Calculated properties

We ran r2SCAN+rVV10 on a (001)-oriented surface of C12H8MnN4S2 [C2/c] (outermost layer S, subsurface C and H) and found that its specific surface energy is 0.2 J/m^2.
We ran r2SCAN on a (001)-oriented surface of LiPd2Tl [I4/mmm] (outermost layer a half layer of LiTl, subsurface 2 Pd) and found that its specific surface energy is 1.2 J/m^2.
We ran r2SCAN+rVV10 on a (111)-oriented surface of rock-salt tin telluride [Fm-3m] (outermost layer a half layer of Sn, subsurface Te) and found that its specific surface energy is 0.4 J/m^2.
When a (20-1)-oriented surface of BaZn2 [C2/c] (outermost layer Zn, subsurface Ba) is calculated with r2SCAN, the specific surface energy is 0.6 J/m^2.
We ran r2SCAN on a (101)-oriented surface of LaPtAl [Pnma] (outermost layer La, subsurface Pt) and found that its specific surface energy is 1.0 J/m^2.
When a (021)-oriented surface of zirconium disilicide [Cmcm] (outermost layer Si, subsurface Si and Zr) is calculated with r2SCAN, the specific surface energy is 1.4 J/m^2.
When a (001)-oriented surface of U2Mo3Si4 [P21/c] (outermost layer a half layer of Mo, subsurface U) is calculated with r2SCAN, the specific surface energy is 2.1 J/m^2.
We ran r2SCAN+rVV10 on a (001)-oriented surface of V7S12 [C2/m] (outermost layer 3 S, subsurface 3 V, 3 S and V) and found that its specific surface energy is 0.2 J/m^2.
When a (11-1)-oriented surface of MnSe2O5 [C2/c] (outermost layer O, subsurface Se) is calculated with r2SCAN+U, the specific surface energy is 0.2 J/m^2.
We ran r2SCAN on a (100)-oriented surface of SrMgSi2P4 [I-4] (outermost layer P, subsurface P and SrMgSi2) and found that its specific surface energy is 0.8 J/m^2.
We ran r2SCAN on a (10-10)-oriented surface of AlZr3N2 [P63/mmc] (outermost layer 0.5 Al (out of AlZr), subsurface Zr (out of ZrN), N (out of ZrN), Al0.5Zr (out of AlZr) and ZrN) and found that its specific surface energy is 1.6 J/m^2.
We ran r2SCAN on the (0001) surface of NaNbS2 [P63/mmc] (ending in half a plane of Na over S) (remark: The ionisation energy lies outside the usual range, so it may be wrong) and found that its specific surface energy is 0.8 J/m^2.
When a (100)-oriented surface of Nb4CoSi [P4/mcc] (outermost layer a half layer of Si, subsurface Nb) is calculated with r2SCAN, the specific surface energy is 2.8 J/m^2.
We ran r2SCAN+rVV10 on a (101)-oriented surface of Cs2PdH4 [P42/mnm] (outermost layer Cs, subsurface 2 H) and found that its specific surface energy is 0.2 J/m^2.
We ran r2SCAN on a (0001)-oriented surface of hexagonal PtPb (outermost layer a half layer of Pt, subsurface Pb) and found that its specific surface energy is 1.2 J/m^2.
We ran r2SCAN on a (110)-oriented surface of ordered Sr0.75Ca0.25FeO3 [Amm2] (outermost layer 4 O, subsurface Sr3CaFe4O4) and found that its specific surface energy is 1.0 J/m^2.
We ran r2SCAN+rVV10 on a (010)-oriented surface of Ba7B4S13 [C2/c] (outermost layer S, subsurface 2 S) and found that its specific surface energy is 0.4 J/m^2.
We ran r2SCAN on a (101)-oriented surface of BaIrIn4 [Pmma] (outermost layer a half layer of In, subsurface Ba) and found that its specific surface energy is 0.8 J/m^2.
We ran r2SCAN on the (110) surface of Ba3Sc(CO3)F7 [Cmcm] (ending in Ba over 3 F) and found that its specific surface energy is 0.5 J/m^2.
When a (110)-oriented surface of BaIrP [P213] (outermost layer Ba, subsurface BaIrP) is calculated with r2SCAN, the specific surface energy is 1.0 J/m^2.
We ran r2SCAN on the (001) surface of Mo2N [Pbcn] (ending in Mo over N) and found that its specific surface energy is 2.6 J/m^2.
When a (100)-oriented surface of Li2PdSb [F-43m] (outermost layer a half layer of LiPd, subsurface LiSb) is calculated with r2SCAN, the specific surface energy is 0.9 J/m^2.
When a (01-11)-oriented surface of potassium hexafluoroiridate(IV) [P-3m1] (outermost layer 2 F, subsurface F) is calculated with r2SCAN, the specific surface energy is 0.2 J/m^2.
When a (310)-oriented surface of ScNb4C4 [I4/m] (outermost layer Nb, subsurface ScNb2C4) is calculated with r2SCAN, the specific surface energy is 2.0 J/m^2.
When a (011)-oriented surface of Al2(B3O7)(OH) [Pnma] (outermost layer Al, subsurface H) is calculated with r2SCAN, the specific surface energy is 1.1 J/m^2.
We ran r2SCAN+U on a (110)-oriented surface of ScMoF6 [Fm-3m] (outermost layer a half layer of F, subsurface ScMoF2) and found that its specific surface energy is 0.9 J/m^2.
We ran r2SCAN+U on a (001)-oriented surface of Co(VO)2(PO4)2 [P21/c] (outermost layer O, subsurface a half layer of P and 2 O) and found that its specific surface energy is 1.6 J/m^2.
We ran r2SCAN on a (103)-oriented surface of NdOs2Si2 [I4/mmm] (outermost layer Os, subsurface Si) and found that its specific surface energy is 1.9 J/m^2.
When a (102)-oriented surface of tellurium tetrafluoride [P212121] (outermost layer F, subsurface 2 F, F and Te2F3) is calculated with r2SCAN+rVV10, the specific surface energy is 0.3 J/m^2.
When a (010)-oriented surface of Ca2TaVO6 [P21/c] (outermost layer 2 O, subsurface Ca) is calculated with r2SCAN+U, the specific surface energy is 1.4 J/m^2.
When a (101)-oriented surface of La3Ta2N6 [I4/mmm] (outermost layer TaN, subsurface N) is calculated with r2SCAN, the specific surface energy is 1.3 J/m^2.
When a (100)-oriented surface of monoclinic nickel diphosphide [C2/c] (outermost layer P, subsurface Ni) is calculated with r2SCAN, the specific surface energy is 0.9 J/m^2.